Calculated properties

compound; functional; remark; result
gaseous SiH3SiCl3; ωB97X-D3(BJ); -; dipole moment 1.57 D
CF₃C(O)CCOH(ads) on Ir(211); rev-vdW-DF2; this method missed its lab check on binding energies; "adsorption Gibbs free energy ΔG_ads(T, p) at T = 200 °C and p = 10 Pa, harmonic approximation -2.79 eV; adsorption Gibbs free energy ΔG_ads(T, p) at T = 300 °C and p = 10 Pa, harmonic approximation -2.46 eV; adsorption Gibbs free energy ΔG_ads(T, p) at T = 400 °C and p = 10 Pa, harmonic approximation -2.14 eV"